Formula	Case	Functional	Remark	Result
clean (110) facet of W	reaction [C2H5O]* + Mo(PhEt)2 → [C2H5O]Mo(PhEt)* + PhEt (Mo(PhEt)2 = bis(ethylbenzene)molybdenum) at a full inhibitor layer of ethanol (bound by EtOH → C2H5O* + ½ H2; 6.7 per nm²), 1.48 nm² cell, gas at 10 Pa	transition-state theory on optB88-vdW//r²SCAN+rVV10	not checked against measurements; from a constrained structure, not a true saddle; its electronic state is in doubt; with estimated vibrations	common logarithm of the forward reaction rate coefficient (per second, from the adsorbed state) at 250 °C -42.4
amorphous Si3N4 with 4.3 NH2 and 4.3 NH per nm²	reaction Ru(tmm)(CO)3 → RuC7H6O3(NH2)* (in which the surface's Si-N bond parts, with what it took from the surface in brackets; Ru(tmm)(CO)3 = tricarbonyl(trimethylenemethane)ruthenium), 1.16 nm² cell, gas at 10 Pa	transition-state theory on optB88-vdW//r²SCAN+rVV10	r2SCAN+rVV10 missed its lab check on sticking probabilities; its edge-sharing tetrahedra may be unusually reactive; one patch of a glass that a learned potential made; the slab has a lower form; with estimated vibrations	common logarithm of the forward reaction rate coefficient (per second, from the adsorbed state) at 250 °C -4.7
hydroxylated m-ZrO2(-111), bridging OH coverage 4.5 nm⁻²	reaction O-H* + HfCl4 → O-HfCl3* + HCl at a full inhibitor layer of butylphosphonic acid (bound by BuPO3H2 + OH* → PC4H10O3* + H2O; 4.5 per nm²), less one molecule per cell,, 1.33 nm² cell, gas at 10 Pa	transition-state theory on optB88-vdW//r²SCAN+rVV10	not checked against measurements; from a constrained structure, not a true saddle; the reference layer relaxed to a lower form; the true top may be higher; with estimated vibrations	common logarithm of the forward reaction rate coefficient (per second, from the adsorbed state) at 250 °C 3.7
Cu2O(100) with 5.6 bridging OH per 100 Å² (model for the native oxide on copper)	reaction [C2H3O2]* + Ru(EtCp)2 → EtCp* + [C2H3O2]Ru(EtCp)* (Ru(EtCp)2 = bis(ethylcyclopentadienyl)ruthenium) at a full inhibitor layer of acetic acid (bound by AcOH + OH* → C2H3O2* + H2O; 5.6 per nm²), less one molecule per cell,, 1.43 nm² cell, gas at 10 Pa	transition-state theory on optB88-vdW//r²SCAN+rVV10	not checked against measurements; from a constrained structure, not a true saddle; the constraint may raise the top; with estimated vibrations	common logarithm of the forward reaction rate coefficient (per second, from the adsorbed state) at 250 °C -20.6
non-crystalline HfO2 with 6.7 surface OH groups per square nanometer	reaction SiMe3(NHSiMe3) → SiMe3* + NHSiMe3* (SiMe3(NHSiMe3) = hexamethyldisilazane), 1.19 nm² cell, gas at 10 Pa	transition-state theory on optB88-vdW//r²SCAN+rVV10	r2SCAN+rVV10 missed its lab check on sticking probabilities; one patch of a glass that a learned potential made; with estimated vibrations	common logarithm of the forward reaction rate coefficient (per second, from the adsorbed state) at 250 °C -1.2
bare Ru(0001)	reaction [C6H15O3Si]* + HfCl4 → Cl* + [C6H15O3Si]HfCl3* at a full inhibitor layer of trimethoxy(propyl)silane (bound by Si(nPr)(OMe)3 → SiC6H15O3* + ½ H2; 1.9 per nm²), 1.57 nm² cell, gas at 10 Pa	transition-state theory on optB88-vdW//r²SCAN+rVV10	not checked against measurements; from a constrained structure, not a true saddle; with estimated vibrations	common logarithm of the forward reaction rate coefficient (per second, from the adsorbed state) at 250 °C 5.0
clean (100)-oriented TiN surface	reaction [C2H5O]* + Mo(NtBu)2(NMe2)2 → NMe2* + [C2H5O]Mo(NtBu)2(NMe2) (Mo(NtBu)2(NMe2)2 = bis(tert-butylimido)bis(dimethylamido)molybdenum) at a full inhibitor layer of ethanol (bound by EtOH → C2H5O* + ½ H2; 6.7 per nm²), 1.78 nm² cell, gas at 10 Pa	transition-state theory on optB88-vdW//r²SCAN+rVV10	not checked against measurements; from a constrained structure, not a true saddle; with estimated vibrations	common logarithm of the forward reaction rate coefficient (per second, from the adsorbed state) at 250 °C -38.8
non-crystalline SiO2 with 4.1 surface OH groups per square nanometer	reaction [C5H9O2]* + HfCp(NMe2)3 → NMe2* + [C5H9O2]Hf(C5H5)(NMe2)2 (HfCp(NMe2)3 = (cyclopentadienyl)tris(dimethylamido)hafnium) at a full inhibitor layer of pivalic acid (bound by tBuCOOH + OH* → C5H9O2* + H2O; 2.8 per nm²), 1.45 nm² cell, gas at 10 Pa	transition-state theory on rev-vdW-DF2//r²SCAN+rVV10	not checked against measurements; a spectator ligand has slipped on or left its metal; one patch of a glass that a learned potential made; the slab has a lower form; with estimated vibrations	common logarithm of the forward reaction rate coefficient (per second, from the adsorbed state) at 250 °C -14.9
Cl-passivated Si(100)-2×1 with each dimer atom bonded to one Cl	reaction PH3 → PH2* + H* (opening one of the surface's Si-Si bonds), 1.18 nm² cell, gas at 10 Pa	transition-state theory on optB88-vdW//r²SCAN+rVV10	r2SCAN+rVV10 missed its lab check on sticking probabilities; with estimated vibrations	common logarithm of the forward reaction rate coefficient (per second, from the adsorbed state) at 250 °C -6.9
bare Mo(110)	reaction SiH2(NEt2)2 → C8H21N2Si* + H* (by C-H scission; SiH2(NEt2)2 = bis(diethylamino)silane) at a full inhibitor layer of aniline (bound by aniline → C6H6N* + ½ H2; 2.6 per nm²), 1.54 nm² cell, gas at 10 Pa	transition-state theory on rev-vdW-DF2//r²SCAN+rVV10	not checked against measurements; with estimated vibrations	common logarithm of the forward reaction rate coefficient (per second, from the adsorbed state) at 250 °C -12.6
non-crystalline Al2O3 with 7.2 surface OH groups per square nanometer	reaction Mo(CO)6 → Mo(CO)5* + CO at a full inhibitor layer of HCOOH (bound by HCOOH + OH* → CHO2* + H2O; 4.5 per nm²), less one molecule per cell,, 1.11 nm² cell, gas at 10 Pa	transition-state theory on HSE06-D3(BJ)//r²SCAN+rVV10	not checked against measurements; one patch of a glass that a learned potential made; the slab has a lower form; with estimated vibrations	common logarithm of the forward reaction rate coefficient (per second, from the adsorbed state) at 250 °C -0.9
non-crystalline Ta2O5 with 4.7 surface OH groups per square nanometer	reaction C4H12NSi* + H2O → C4H13NOSi + H* at a full inhibitor layer of bis(dimethylamino)dimethylsilane (bound by SiMe2(NMe2)2 + H* → SiC4H12N* + C2H7N; 3.1 per nm²), 1.27 nm² cell, gas at 10 Pa	transition-state theory on optB88-vdW//r²SCAN+rVV10	r2SCAN+rVV10 missed its lab check on layers' densities and losses; a higher saddle may lie on the way; one patch of a glass that a learned potential made; the slab has a lower form; with estimated vibrations	common logarithm of the forward reaction rate coefficient (per second, from the adsorbed state) at 250 °C -3.7
AlN(0001) with 3/4 ML NH2 and 1/4 ML NH3 on the top-layer Al atoms	reaction N-H* + Ru(PhEt)(Et-chd) → N-Ru(Et-chd)(PhEt·H)* (Ru(PhEt)(Et-chd) = (1-ethyl-1,4-cyclohexadiene)(ethylbenzene)ruthenium), 1.00 nm² cell, gas at 10 Pa	transition-state theory on HSE06-D3(BJ)//r²SCAN+rVV10	r2SCAN+rVV10 missed its lab check on sticking probabilities; a lower path may exist; crowded by its periodic images; the polar slab has an unscreened field; with estimated vibrations	common logarithm of the forward reaction rate coefficient (per second, from the adsorbed state) at 250 °C -20.4
clean (111) facet of Cu	reaction Ru(EtCp)2 → Ru(EtCp)* + EtCp* (Ru(EtCp)2 = bis(ethylcyclopentadienyl)ruthenium) at a full inhibitor layer of CF3COOH (bound by CF3COOH → C2O2F3* + ½ H2; 6.1 per nm²), less one molecule per cell,, 1.48 nm² cell, gas at 10 Pa	transition-state theory on optB88-vdW//r²SCAN+rVV10	not checked against measurements; a surface atom is drawn up, over an unknown barrier; from a constrained structure, not a true saddle; the adsorbed precursor is ionized, so this holds only at about one per cell; the inhibitors move aside, over an unknown barrier; with estimated vibrations	common logarithm of the forward reaction rate coefficient (per second, from the adsorbed state) at 250 °C -23.8
clean C54-TiSi2(001)	reaction Ru(tmm)(CO)3 → Ru(tmm)(CO)2* + CO* (Ru(tmm)(CO)3 = tricarbonyl(trimethylenemethane)ruthenium) at a full inhibitor layer of butanethiol (bound by BuSH → C4H9S* + H*; 5.1 per nm²), less one molecule per cell,, 1.57 nm² cell, gas at 10 Pa	transition-state theory on optB88-vdW//r²SCAN+rVV10	not checked against measurements; from a constrained structure, not a true saddle; the slab has a lower form; with estimated vibrations	common logarithm of the forward reaction rate coefficient (per second, from the adsorbed state) at 250 °C -2.0
amorphous TiO2 with 4.1 OH per nm², carrying the product of O-H* + MoOF4 → O-MoOF3* + HF	reaction MoOF3* + H2 → MoHF3(OH)*, 1.46 nm² cell, gas at 10 Pa	transition-state theory on HSE06-D3(BJ)//r²SCAN+rVV10	not checked against measurements; one patch of a glass that a learned potential made; the reference surface relaxed to a lower form; with estimated vibrations	common logarithm of the forward reaction rate coefficient (per second, from the adsorbed state) at 250 °C -5.7
amorphous WO3 with an OH density of 4.1 nm⁻², as a model of native W oxide	reaction O-H* + MoO2Cl2 → O-MoO2Cl* + HCl at a full inhibitor layer of butanethiol (bound by BuSH + OH* → C4H9S* + H2O; 4.1 per nm²), less one molecule per cell,, 1.46 nm² cell, gas at 10 Pa	transition-state theory on optB88-vdW//r²SCAN+rVV10	not checked against measurements; one patch of a glass that a learned potential made; with estimated vibrations	common logarithm of the forward reaction rate coefficient (per second, from the adsorbed state) at 400 °C 4.6